Al2Cu3FeHf2 (space group P3m1) by r²SCAN → density of states at the Fermi level with spin-orbit coupling 0.43 per eV per atom, E_coh with spin-orbit coupling 4.72 eV per atom
SnPt2LaSb (space group P4/nmm) by r²SCAN → density of states at the Fermi level with spin-orbit coupling 0.38 per eV per atom
ordered Ta0.75Nb0.25V2 (space group P3m1) by r²SCAN → density of states at the Fermi level with spin-orbit coupling 0.81 per eV per atom, E_coh with spin-orbit coupling 5.62 eV per atom
Ir3Rh3Hf2 (space group Pmmm) by r²SCAN → density of states at the Fermi level with spin-orbit coupling 0.71 per eV per atom, E_coh with spin-orbit coupling 6.69 eV per atom
Mg6Sn2N (space group Fm-3m) by r²SCAN → density of states at the Fermi level with spin-orbit coupling 0.35 per eV per atom
FeRhIr6 (space group P4/mmm) by r²SCAN → density of states at the Fermi level with spin-orbit coupling 0.87 per eV per atom, E_coh with spin-orbit coupling 6.08 eV per atom
Pt6Ni5 (space group P1) by r²SCAN → density of states at the Fermi level with spin-orbit coupling 0.87 per eV per atom, E_coh with spin-orbit coupling 4.96 eV per atom
La2OsAgC (space group P4/mmm) by r²SCAN → density of states at the Fermi level with spin-orbit coupling 0.48 per eV per atom
TiHfCSe (space group R3m) by r²SCAN → density of states at the Fermi level with spin-orbit coupling 0.14 per eV per atom
Pb4Gd3Li4 (space group Immm) by r²SCAN → density of states at the Fermi level with spin-orbit coupling 0.24 per eV per atom
Zr8Ta (space group I4/mmm) by r²SCAN → density of states at the Fermi level with spin-orbit coupling 1.44 per eV per atom, E_coh with spin-orbit coupling 5.68 eV per atom
AgPdBaSb2 (space group P4/nmm) by r²SCAN+rVV10 → density of states at the Fermi level with spin-orbit coupling 0.42 per eV per atom
Ir3Rh3Mg2B4 (space group Pm) by r²SCAN → density of states at the Fermi level with spin-orbit coupling 0.18 per eV per atom, E_coh with spin-orbit coupling 5.74 eV per atom
V2FrBr6 (space group C2/m) by r²SCAN+U+rVV10 → density of states at the Fermi level with spin-orbit coupling 0.41 per eV per atom
SnAg3Y2Te6 (space group C2/m) by r²SCAN+rVV10 → density of states at the Fermi level with spin-orbit coupling 0.20 per eV per atom
La2NiPt3Sn4 (space group P-4m2) by r²SCAN → density of states at the Fermi level with spin-orbit coupling 0.57 per eV per atom
PuSbOSe2 (space group P4/nmm) by r²SCAN+rVV10 → density of states at the Fermi level with spin-orbit coupling 0.66 per eV per atom
AuNiLa2N (space group P4/mmm) by r²SCAN → density of states at the Fermi level with spin-orbit coupling 0.75 per eV per atom
HfP (space group R3m) by r²SCAN → density of states at the Fermi level with spin-orbit coupling 0.16 per eV per atom, E_coh with spin-orbit coupling 6.09 eV per atom
Li3PaNp2Te6 (space group C2/m) by r²SCAN+rVV10 → density of states at the Fermi level with spin-orbit coupling 0.41 per eV per atom
ZrCd2BiO6 (space group R3) by r²SCAN → density of states at the Fermi level with spin-orbit coupling 0.17 per eV per atom
Fe3Bi3Sr6BaO16 (space group I4mm) by r²SCAN+U → density of states at the Fermi level with spin-orbit coupling 0.14 per eV per atom
Au5RhMg2 (space group Pbam) by r²SCAN → density of states at the Fermi level with spin-orbit coupling 0.19 per eV per atom
Ir7Ca3B2 (space group R-3m) by r²SCAN → density of states at the Fermi level with spin-orbit coupling 0.61 per eV per atom, E_coh with spin-orbit coupling 5.81 eV per atom
SnAgPr (space group P6_3mc) by r²SCAN → density of states at the Fermi level with spin-orbit coupling 0.13 per eV per atom
Sr2AmVO6 (space group Fm-3m) by r²SCAN → density of states at the Fermi level with spin-orbit coupling 0.26 per eV per atom
ZnIrMg6 (space group I4/mmm) by r²SCAN → density of states at the Fermi level with spin-orbit coupling 0.28 per eV per atom, E_coh with spin-orbit coupling 2.42 eV per atom
Sc6BiAs3P2 (space group C2/m) by r²SCAN → density of states at the Fermi level with spin-orbit coupling 0.13 per eV per atom
CuFeSb4 (space group P2/m) by r²SCAN → density of states at the Fermi level with spin-orbit coupling 0.43 per eV per atom
HfRu6Ga5 (space group Cmmm) by r²SCAN → density of states at the Fermi level with spin-orbit coupling 0.77 per eV per atom
Y3InTe2 (space group Immm) by r²SCAN+rVV10 → density of states at the Fermi level with spin-orbit coupling 0.22 per eV per atom
Au4Pd8La (space group I4/mmm) by r²SCAN → density of states at the Fermi level with spin-orbit coupling 0.58 per eV per atom